Relaxed structures from a DFT study of Ni(CO) adsorbed on Al/Ni-terminated NiAl(110) precovered with 4.3 Al(CH3) per nm²

They can include metastable forms and reference structures, such as a clean host or a free molecule. Learned potentials proposed many of the starting structures, and made any amorphous part.

A slab (Al36C5H12Ni33O), relaxed in rev-vdW-DF2 with the first 32 atoms held:
87
Lattice="9.9787 0 0 -3.3262 9.408 0 0 0 25" pbc="T T F"
Ni 0 0 6
Al 2.495 0 6
Ni 4.989 0 6
Al 7.484 0 6
Al -0.832 2.352 6
Ni 1.663 2.352 6
Al 4.158 2.352 6
Ni 6.652 2.352 6
Ni -1.663 4.704 6
Al 0.832 4.704 6
Ni 3.326 4.704 6
Al 5.821 4.704 6
Al -2.495 7.056 6
Ni 0 7.056 6
Al 2.495 7.056 6
Ni 4.989 7.056 6
Al 0.832 1.176 8.037
Ni 3.326 1.176 8.037
Al 5.821 1.176 8.037
Ni 8.316 1.176 8.037
Ni 0 3.528 8.037
Al 2.495 3.528 8.037
Ni 4.989 3.528 8.037
Al 7.484 3.528 8.037
Al -0.832 5.88 8.037
Ni 1.663 5.88 8.037
Al 4.158 5.88 8.037
Ni 6.653 5.88 8.037
Ni -1.663 8.232 8.037
Al 0.832 8.232 8.037
Ni 3.326 8.232 8.037
Al 5.821 8.232 8.037
Ni 0.005 0.006 10.043
Ni 1.663 2.352 10.014
Ni 6.652 2.352 10.048
Ni 3.322 4.698 10.043
Al 5.826 4.715 10.041
Al 7.475 7.048 10.041
Ni 0 7.056 10.048
Al 2.504 7.064 10.041
Ni 4.989 7.056 10.049
Al 4.153 9.397 10.041
Al 2.52 0.019 10.081
Ni 4.985 0.003 10.073
Al 4.149 2.322 10.081
Al -0.822 2.382 10.081
Ni -1.659 4.701 10.073
Al 0.807 4.685 10.081
Al 0.816 1.153 12.032
Ni 8.282 1.174 11.977
Ni 5.023 3.53 11.977
Al 2.51 3.55 12.033
Ni 1.653 5.912 11.977
Ni 6.63 5.896 11.985
Ni -1.653 8.2 11.977
Ni 3.349 8.216 11.985
Al 5.854 1.155 12.177
Al 7.451 3.548 12.177
Al -0.862 5.904 12.177
Al 4.145 5.862 12.182
Al 0.862 8.208 12.177
Al 5.834 8.25 12.182
Ni 3.369 1.146 12.273
Ni -0.043 3.558 12.273
Ni 1.663 2.352 13.963
Al 9.187 2.004 14.061
Al 4.118 2.699 14.061
Al 1.171 4.781 14.061
Al -1.171 9.33 14.061
C 1.663 2.351 15.709
H 7.357 1.363 15.765
C 8.396 1.711 15.838
C 4.91 2.988 15.838
H 5.949 3.336 15.766
C 1.177 5.621 15.84
H 1.16 6.717 15.77
H -1.16 7.393 15.768
C -1.177 8.489 15.84
H 8.976 0.942 16.373
H 4.33 3.756 16.376
H 2.092 5.328 16.38
H -2.091 8.782 16.38
H 4.89 2.074 16.453
H 8.416 2.624 16.454
H 0.319 5.298 16.451
H -0.318 8.812 16.45
O 1.663 2.351 16.869

A slab (Al36C5H12Ni33O), relaxed in rev-vdW-DF2 with the first 32 atoms held:
87
Lattice="9.9787 0 0 -3.3262 9.408 0 0 0 25" pbc="T T F"
Ni 0 0 6
Al 2.495 0 6
Ni 4.989 0 6
Al 7.484 0 6
Al -0.832 2.352 6
Ni 1.663 2.352 6
Al 4.158 2.352 6
Ni 6.652 2.352 6
Ni -1.663 4.704 6
Al 0.832 4.704 6
Ni 3.326 4.704 6
Al 5.821 4.704 6
Al -2.495 7.056 6
Ni 0 7.056 6
Al 2.495 7.056 6
Ni 4.989 7.056 6
Al 0.832 1.176 8.037
Ni 3.326 1.176 8.037
Al 5.821 1.176 8.037
Ni 8.316 1.176 8.037
Ni 0 3.528 8.037
Al 2.495 3.528 8.037
Ni 4.989 3.528 8.037
Al 7.484 3.528 8.037
Al -0.832 5.88 8.037
Ni 1.663 5.88 8.037
Al 4.158 5.88 8.037
Ni 6.653 5.88 8.037
Ni -1.663 8.232 8.037
Al 0.832 8.232 8.037
Ni 3.326 8.232 8.037
Al 5.821 8.232 8.037
Ni 0.004 0.006 10.043
Ni 1.663 2.352 10.014
Ni 6.652 2.352 10.047
Ni 3.322 4.697 10.043
Al 5.826 4.715 10.041
Al 7.475 7.048 10.041
Ni 0 7.056 10.048
Al 2.504 7.064 10.041
Ni 4.989 7.056 10.049
Al 4.153 9.397 10.041
Al 2.52 0.019 10.081
Ni 4.985 0.003 10.073
Al 4.148 2.322 10.081
Al -0.822 2.382 10.081
Ni -1.659 4.701 10.073
Al 0.807 4.685 10.081
Al 0.816 1.153 12.032
Ni 8.282 1.174 11.977
Al 2.51 3.55 12.032
Ni 5.023 3.529 11.977
Ni 1.653 5.912 11.977
Ni 6.63 5.896 11.985
Ni -1.653 8.199 11.977
Ni 3.349 8.216 11.985
Al 5.854 1.155 12.178
Al 7.451 3.549 12.177
Al -0.862 5.904 12.178
Al 4.145 5.861 12.182
Al 0.862 8.208 12.177
Al 5.834 8.25 12.182
Ni 3.369 1.146 12.274
Ni -0.043 3.558 12.273
Ni 1.663 2.351 13.963
Al 9.187 2.006 14.061
Al 4.117 2.699 14.061
Al 1.173 4.781 14.061
Al -1.17 9.33 14.061
C 1.661 2.349 15.709
H 7.354 1.375 15.766
C 8.395 1.719 15.838
C 4.906 2.989 15.84
H 5.944 3.34 15.77
C 1.183 5.621 15.84
H 1.166 6.717 15.771
H -1.152 7.391 15.765
C -1.178 8.486 15.838
H 8.972 0.949 16.375
H 4.323 3.755 16.378
H 2.1 5.327 16.376
H -2.099 8.771 16.373
H 4.887 2.074 16.453
H 8.418 2.633 16.452
H 0.328 5.296 16.454
H -0.326 8.815 16.454
O 1.66 2.348 16.869

A slab (Al36C5H12Ni33O), relaxed in rev-vdW-DF2 with the first 32 atoms held:
87
Lattice="9.9787 0 0 -3.3262 9.408 0 0 0 25" pbc="T T F"
Ni 0 0 6
Al 2.495 0 6
Ni 4.989 0 6
Al 7.484 0 6
Al -0.832 2.352 6
Ni 1.663 2.352 6
Al 4.158 2.352 6
Ni 6.652 2.352 6
Ni -1.663 4.704 6
Al 0.832 4.704 6
Ni 3.326 4.704 6
Al 5.821 4.704 6
Al -2.495 7.056 6
Ni 0 7.056 6
Al 2.495 7.056 6
Ni 4.989 7.056 6
Al 0.832 1.176 8.037
Ni 3.326 1.176 8.037
Al 5.821 1.176 8.037
Ni 8.316 1.176 8.037
Ni 0 3.528 8.037
Al 2.495 3.528 8.037
Ni 4.989 3.528 8.037
Al 7.484 3.528 8.037
Al -0.832 5.88 8.037
Ni 1.663 5.88 8.037
Al 4.158 5.88 8.037
Ni 6.653 5.88 8.037
Ni -1.663 8.232 8.037
Al 0.832 8.232 8.037
Ni 3.326 8.232 8.037
Al 5.821 8.232 8.037
Ni 0.005 0.006 10.043
Ni 1.663 2.352 10.014
Ni 6.653 2.352 10.048
Ni 3.322 4.698 10.043
Al 5.826 4.715 10.041
Al 7.475 7.048 10.041
Ni 0 7.056 10.047
Al 2.504 7.064 10.041
Ni 4.99 7.056 10.049
Al 4.153 9.396 10.041
Al 2.52 0.019 10.081
Ni 4.985 0.003 10.073
Al 4.149 2.322 10.081
Al -0.822 2.382 10.081
Ni -1.659 4.701 10.073
Al 0.807 4.685 10.081
Al 0.816 1.153 12.032
Ni 8.282 1.174 11.977
Ni 5.023 3.53 11.976
Al 2.511 3.55 12.032
Ni 1.654 5.912 11.977
Ni 6.63 5.896 11.985
Ni -1.653 8.2 11.977
Ni 3.349 8.216 11.985
Al 5.854 1.155 12.178
Al 7.452 3.549 12.177
Al -0.862 5.904 12.178
Al 4.145 5.861 12.182
Al 0.862 8.208 12.177
Al 5.834 8.25 12.182
Ni 3.37 1.146 12.273
Ni -0.042 3.558 12.273
Ni 1.664 2.352 13.963
Al 9.187 2.005 14.061
Al 4.118 2.701 14.061
Al 1.173 4.781 14.061
Al -1.17 9.33 14.061
C 1.664 2.349 15.709
H 7.353 1.378 15.767
C 8.396 1.715 15.839
C 4.912 2.993 15.838
H 5.948 3.347 15.762
C 1.181 5.624 15.839
H 1.158 6.72 15.767
H -1.158 7.392 15.766
C -1.177 8.488 15.839
H 8.97 0.939 16.37
H 4.328 3.756 16.377
H 2.1 5.335 16.375
H -2.092 8.78 16.378
H 4.9 2.077 16.45
H 8.427 2.626 16.457
H 0.327 5.297 16.454
H -0.319 8.811 16.451
O 1.665 2.347 16.869

A slab (Al36C5H12Ni33O), relaxed in rev-vdW-DF2 with the first 32 atoms held:
87
Lattice="9.9787 0 0 -3.3262 9.408 0 0 0 25" pbc="T T F"
Ni 0 0 6
Al 2.495 0 6
Ni 4.989 0 6
Al 7.484 0 6
Al -0.832 2.352 6
Ni 1.663 2.352 6
Al 4.158 2.352 6
Ni 6.652 2.352 6
Ni -1.663 4.704 6
Al 0.832 4.704 6
Ni 3.326 4.704 6
Al 5.821 4.704 6
Al -2.495 7.056 6
Ni 0 7.056 6
Al 2.495 7.056 6
Ni 4.989 7.056 6
Al 0.832 1.176 8.037
Ni 3.326 1.176 8.037
Al 5.821 1.176 8.037
Ni 8.316 1.176 8.037
Ni 0 3.528 8.037
Al 2.495 3.528 8.037
Ni 4.989 3.528 8.037
Al 7.484 3.528 8.037
Al -0.832 5.88 8.037
Ni 1.663 5.88 8.037
Al 4.158 5.88 8.037
Ni 6.653 5.88 8.037
Ni -1.663 8.232 8.037
Al 0.832 8.232 8.037
Ni 3.326 8.232 8.037
Al 5.821 8.232 8.037
Ni 3.329 4.717 10.049
Al 5.834 4.711 10.031
Al 7.484 7.046 10.047
Ni 0.001 7.071 10.049
Al 2.5 7.073 10.042
Ni 4.984 7.055 10.049
Al 4.146 9.398 10.045
Al 2.5 0.026 10.081
Ni 4.98 0.008 10.084
Ni 9.968 0.002 10.058
Al 4.14 2.337 10.075
Ni 6.644 2.344 10.056
Ni 1.651 2.351 10.054
Al 9.139 2.363 10.086
Ni -1.645 4.693 10.084
Al 0.82 4.703 10.059
Ni 8.23 1.128 12.031
Al 2.536 3.578 12.04
Ni 5.035 3.565 11.985
Ni 6.653 5.839 11.98
Ni 1.649 5.922 11.981
Ni -1.646 8.224 12
Al 0.699 1.169 12.105
Al 5.767 1.201 12.124
Ni 0.012 3.59 12.11
Ni 3.352 8.218 12.053
Al 5.881 8.167 12.12
Ni 3.286 1.151 12.234
Al 7.489 3.507 12.2
Al -0.853 5.915 12.171
Al 4.158 5.878 12.198
Al 0.861 8.225 12.175
Ni 1.69 2.365 13.917
Al 4.131 9.378 13.964
Al 4.115 2.652 14.059
Al 1.154 4.737 14.058
Al -1.138 9.365 14.084
C 1.116 2.231 15.563
H 6.028 2.783 15.81
C 1.145 5.596 15.83
H 1.242 6.688 15.754
H -1.087 7.414 15.774
C 4.929 2.746 15.852
C -1.13 8.508 15.855
C 4.251 9.31 15.915
H 4.887 8.463 16.222
H 8.015 0.824 16.327
H 4.58 3.656 16.367
H 1.996 5.213 16.418
H 0.228 5.367 16.394
H -2.054 8.775 16.392
H 3.258 9.167 16.37
H 4.632 1.883 16.469
H -0.283 8.844 16.475
O 0.738 2.185 16.659
